Q: What does GGA-PBEsol give for ZrNbSrBaO6 (Pmmm) (remark: without LO-TO splitting)?
A: The highest optical phonon frequency at Γ is 742 cm⁻¹.